DFT results

When an In atom (with a share of the trapped electrons; neighbours O at 2.10, 2.12, 2.16 and 2.27 Å; nearest metal In at 2.67 Å; 4.92 Å from the defect) at interstitial H (charge -1; as a hydroxyl; nearest metals Ga at 2.6 Å, In at 2.7 Å, In at 2.7 Å, In at 2.9 Å and Zn at 3.0 Å) in a-InGaZnO4 at a low density of 5.24 g/cm³ is calculated with LAK ΔSCF on r2SCAN geometries (remark: not checked against measurements; a learned potential made the glass; metals trap two of the electrons, and in HSE06 such forms are almost never as stable as charge +1; includes a lasting rearrangement of the glass; without the cell's charged background, about 0.2 eV higher per unit of positive charge), the core-level In 3d binding-energy shift (relative to its element's mean in the defect-free film) is -0.61 eV.